At the r²SCAN level, the (110) surface of RhCo3 (P4/mmm) (7.2 Å film) (remark: doubtful: it includes the strain energy of another functional's geometry) shows a surface energy of 2.27 J/m^2.
According to r²SCAN, the (11-20) surface of Zr2O (P-3m1) (6.5 Å film) has a surface energy of 1.95 J/m^2.
According to HISS, the (010) surface of HfPd8Al2 (Immm) (10.3 Å film) (remark: doubtful: it includes the strain energy of another functional's geometry) has a surface energy of 1.80 J/m^2.
At the mBEEF level, the (100) surface of tetragonal CaRhSi (P4/nmm) (d_slab = 6.1 Å) (remark: doubtful: it includes the strain energy of another functional's geometry) shows a surface energy of 1.20 J/m^2.
According to HSE06, the (100) surface of orthorhombic Ga5P2Sb3 (Imm2) (d_slab = 8.3 Å) has a surface energy of 0.57 J/m^2.
According to MACE-MPA-0 (machine-learned potential), the (100) surface of tetragonal MgVGe (P4/nmm) (d_slab = 5.7 Å) has a surface energy of 1.35 J/m^2.
At the WC level, the (0001) surface of trigonal Rh2Pt (P-3m1) (d_slab = 6.6 Å) (remark: doubtful: it includes the strain energy of another functional's geometry) shows a surface energy of 2.62 J/m^2.
According to r2SCAN+D3(BJ)-ATM+SOC, the (100) surface of orthorhombic Ti3Ta (Imm2) (d_slab = 7.0 Å) (remark: doubtful: it includes the strain energy of another functional's geometry) has a surface energy of 2.47 J/m^2.
At the PET-OMat-S (machine-learned potential) level, the (001) surface of orthorhombic Ni8Sn2Sb (Immm) (d_slab = 5.5 Å) shows a surface energy of 1.75 J/m^2.
According to r²SCAN, the (11-20) surface of trigonal Cs3Rb3Bi2 (P3m1) (d_slab = 6.4 Å) has a surface energy of 0.15 J/m^2.
According to r²SCAN, the (010) surface of orthorhombic YTaN2O (Pmc21) (d_slab = 18.4 Å) has a surface energy of 0.98 J/m^2.
At the HSE06 level, the (101) surface of tetragonal NbAu4 (I4/mmm) (d_slab = 11.4 Å) (remark: doubtful: it includes the strain energy of another functional's geometry) shows a surface energy of 1.45 J/m^2.